## otherwise clean GaN(10-10) surface, reaction GaCl3(g) + NH2* → NH(GaCl2)* + HCl(g) (exchange with a surface group; the two bonds swap partners) at a surface Ga atom, adjacent N-H group, surface supercell of 1.32 nm²
RPBE//r2SCAN+rVV10 results
remark: not checked against measurements; the saddle covers only part of the step
activation barrier (from the adsorbed state): 1.87 eV
transition-state energy (relative to the separated reactants): 0.24 eV